DFT results

| formula | symmetry | system | functional | polaron self-trapping energy [eV] | level energy relative to the VBM (E − E_VBM) [eV] | distortion energy E_dist [eV] | barrier height for site-to-site hopping [eV] |
|---|---|---|---|---|---|---|---|
| orthorhombic BaF2 | Pnma | self-trapped hole | DFT-r2SCAN | 1.56 | 4.34 | 2.78 | 0.58 |